First-principles data

| formula | symmetry | functional | remark | result |
|---|---|---|---|---|
| SrMgAgAl₂ | Imm2 | GGA-PBEsol | - | mean density of states in a window of roughly ±0.2 eV centred on EF 0.520 states/eV per atom; G_Hill 26.69 GPa; Young's modulus (Voigt–Reuss–Hill average) 68.75 GPa; ħω_p (directional average) 5.182 eV; directionally averaged resistivity–mean free path product 13.11 10⁻¹⁶ Ω m²; Hill-averaged Poisson ratio 0.288 |
| Ba₃MgO₄ | Pm3̄m | r2SCAN+D4 | doubtful: the cell and its end members may not have kept one structure | formation energy referenced to the Fm3̄m phases of MgO and BaO 410.0 meV/atom |